With rev-vdW-DF2//r2SCAN+rVV10, we obtain for the reaction O-H* + SiMe3(OMe) + MeNH2 → O-SiMe3* + MeOH + MeNH2 (first ligand exchange) on OH-terminated α-cristobalite SiO2(101), 4.9 single SiOH/nm² (1.63 nm² cell) (remark: r2SCAN+rVV10 missed its lab check on barriers; the saddle may be that of another motion) a forward reaction barrier from the adsorbed state of 1.22 eV, a TS energy vs. separated reactants of -0.39 eV, an E_b,rev referenced to the adsorbed products of 1.03 eV and an overall activation energy, largest rise from any state to a later one, with desorption included of 1.42 eV.
Calculations on the etch step (*Si)(*SiH)SiH2 + H(g) → (*SiH)SiH3 + *Si• (H• breaking the Si-Si back bond; once the site has reacted with 1 H2) on H-Si(110) surface with each top Si atom singly terminated (1.25 nm² cell) with r2SCAN+rVV10 (remark: this method missed its lab check on barriers; for an etchant aimed at that atom, though a free one may go elsewhere; no saddle was found; semilocal DFT tends to lower or remove radicals' barriers) yield an activation energy E_a referenced to the path's starting point of 0.00 eV.